Calculated properties

At the DFT (PBEsol) level, orthorhombic Cs₂H₂FCl₃ (space group Fmm2, no. 42) (ε_[100] = -2.4%, uniaxial) shows a calculated smallest direct gap of 5.001 eV.
According to hybrid DFT (HSE06), orthorhombic TaVPt₆ (space group Cmmm, no. 65) (remark: without LO-TO splitting) has a top optical phonon of 216 cm⁻¹.
According to MS0, rhombohedral SnMoS₄ (space group R3m, no. 160) (remark: doubtful: it includes the strain energy of another functional's geometry) has an energy of formation of -0.36 eV per atom.
According to v2-sregTM, orthorhombic CdScInO₄ (space group Imma, no. 74) has a calculated band gap of 2.12 eV.
At the PET-MAD-S 1.6+D3(BJ) (machine-learned potential) level, cubic Ba₂ZnSeO₆ (space group Fm-3m, no. 225) ((001) biaxial strain, ε = +2.4%) shows an energy relative to the unstrained cell of 6.120 meV/atom and a mean in-plane stress, positive in tension of 2.538 GPa.
According to DFT (r2SCAN), orthorhombic ordered RhSn₁.₅Ge₀.₅ (space group Fmm2, no. 42) has a lowest optical phonon at the zone centre (negative if imaginary) of 56.25 cm⁻¹.
At the DFT (PBEsol) level, Mg6InSn (space group P-6m2) shows a lowest optical phonon at the zone centre (negative if imaginary) of 77.04 cm⁻¹, a resistivity from phonons at 300 K (in the basal plane) of 13.92 μΩ cm, a resistivity from phonons at 300 K (along c) of 13.62 μΩ cm, an electron-phonon coupling constant λ of 0.461 and an electrons' mean free path at 300 K of 9.709 nm.
At the GW (G0W0 from r2SCAN) level, trigonal Al₆P₂AsSb₃ (space group P3m1, no. 156) shows a calculated smallest direct gap of 1.384 eV.